Computed values

crystal	method	remark	result
B interstitial impurity inside a free-standing trigonal-prismatic (2H) WS₂ monolayer	r2SCAN+rVV10	the same atoms are lower as another defect; not checked against measurements	formation energy when neutral (from α-B) 4.25 eV
Ge substituting for Sn in free-standing monolayer 1T-SnS₂	rev-vdW-DF2	not checked against measurements	formation energy when neutral (from diamond-structure Ge and α-Sn) 0.71 eV
Cu on Mo's site in free-standing monolayer 2H-MoTe2	DFT-HSE06	not checked against measurements	formation energy when neutral (from fcc Cu and bcc Mo) 3.49 eV
Nb substituting for Hf in free-standing monolayer 1T-HfS₂	DFT-HSE06	not checked against measurements	formation energy when neutral (from bcc Nb and hcp Hf) 2.37 eV
W on Mo's site beside O on S's site in free-standing monolayer 2H-MoS2	rev-vdW-DF2	a lower bound, as the guest's own compounds aren't counted; not checked against measurements	formation energy when neutral (Mo-rich, with W from bcc W and O from O2 gas) -2.59 eV; formation energy when neutral (S-rich, with W from bcc W and O from O2 gas) -3.93 eV
Bi substituting for In in free-standing monolayer InSe	r2SCAN+rVV10	a lower bound, as the guest's own compounds aren't counted; not checked against measurements	formation energy when neutral (In-rich, with Bi from solid Bi) 1.81 eV; formation energy when neutral (Se-rich, with Bi from solid Bi) 0.61 eV
single K atom adsorbed on suspended single-layer black phosphorus	rev-vdW-DF2	depends on the cell's size; a carrier spreads over the cell; not checked against measurements	formation energy when neutral (from bcc K) -1.06 eV
substitutional C at the N site in a freestanding β-ZrNCl monolayer	DFT-HSE06	not checked against measurements	formation energy when neutral (from graphite and N2 gas) 4.29 eV
Be_B in free-standing monolayer h-BN	DFT-HSE06	depends on the cell's size; a lower bound, as the guest's own compounds aren't counted; not checked against measurements	formation energy when neutral (B-rich, with Be from hcp Be) 3.97 eV; formation energy when neutral (N-rich, with Be from hcp Be) 1.30 eV
Re on Pt's site in free-standing monolayer 1T-PtSe2	rev-vdW-DF2	a lower bound, as the guest's own compounds aren't counted; not checked against measurements	formation energy when neutral (Pt-rich, with Re from hcp Re) 1.74 eV; formation energy when neutral (Se-rich, with Re from hcp Re) 0.86 eV
Se-site Ru in free-standing 2H-WSe₂ single layer	DFT-HSE06	a hybrid suits the metal reservoir poorly; not checked against measurements	formation energy when neutral (from hcp Ru and solid Se) 4.11 eV
an adatom of Sb on free-standing monolayer 1T-PtS2	r2SCAN+rVV10	not checked against measurements	formation energy when neutral (from solid Sb) 1.72 eV